Simulation summary

monoclinic HfO2 (P21/c), La on Hf's site next to interstitial Cu, charge -1, spin 1/2, about C1 symmetry, nucleus: Hf with 7 O at 2.08 to 2.25 Å and 1 Cu at 2.59 Å, 2.59 Å from the atom with the most spin
functional: HSE06
remark: this charge is never the stable one
net spin within the atom's Voronoi cell: 0.125 electrons
PAW-sphere s spin population of the atom: 0.001 electrons
p contribution to the site's PAW-sphere spin magnetisation: 0.003 electrons
d-projected spin magnetization within the atom's PAW sphere: 0.111 electrons